Simulation summary

Task: estimate the HSE06 ΔSCF on r2SCAN+rVV10 geometries result for a C atom (bonded to 3 H and C; one of 2 alike) of intact adsorbed AlMe2(OiPr) on amorphous HfO₂ with 6.7 OH groups/nm² (0.84 nm⁻² coverage) (remark: not checked against measurements; one small patch, and a learned potential made the glass).
Answer: C 1s XPS chemical shift vs. C bonded to 3 H and one C in gaseous Me2Al(OiPr) -1.04 eV

Q: What does r2SCAN ΔSCF on r2SCAN+rVV10 geometries give for a C atom (in C7H5O2Ru; bonded to O and Ru; one of 2 alike) of the adsorbed product of the step O-H* + RuCpEt(CO)2 → O-Ru(C5H5)(CO)2* + C2H6 on (101) surface of α-cristobalite SiO₂ with a single-silanol density of 4.9 nm⁻² (0.61 nm⁻² coverage) (remark: not checked against measurements; the product may have lower forms)?
A: The core-level C 1s binding-energy shift (relative to C bonded to O and Ru in gaseous RuCpEt(CO)2) is 0.83 eV, the initial-state part of the C 1s shift (relative to C bonded to O and Ru in gaseous RuCpEt(CO)2) is 1.32 eV and the final-state (screening) part of the C 1s shift (relative to C bonded to O and Ru in gaseous RuCpEt(CO)2) is -0.49 eV.

Task: estimate the PBEsol ΔSCF on r2SCAN+rVV10 geometries result for a C atom (in C4H10Al; bonded to 2 H, C and Al; one of 2 alike) of reacted AlEt3 (split into C4H10AlCl (with Cl from the slab, with no bond to the surface) and C2H5 (on Si)) on 2×1-reconstructed Si(100) slab with both atoms of every dimer singly Cl-terminated (0.85 nm⁻² coverage) (remark: not checked against measurements; other products may be lower).
Answer: C 1s BE shift from C bound to 2 H, C and Al in gas-phase TEAl -1.02 eV

Q: What does RPBE ΔSCF on r2SCAN+rVV10 geometries give for a C atom (bonded to H, O and C, and to Mo of the surface) of intact adsorbed benzaldehyde on 0.5 ML O(3-fold hollow)/Mo(110)-(2×1) (0.89 nm⁻² coverage) (remark: not checked against measurements)?
A: The core-level C 1s binding-energy shift (relative to C bonded to H, O and C in gaseous benzaldehyde, after adding the adsorbate-free surface's work function) is -3.64 eV.